r²SCAN gives the Ru_Cu + N_i defect complex in cubic Cu (Fm$\bar{3}$m) (108-site cell, d$_{pair}$ = 4.08 Å, 1 host neighbor in common, CN(N–Cu) = 6) a minimum N-Cu distance of 1.90 Å.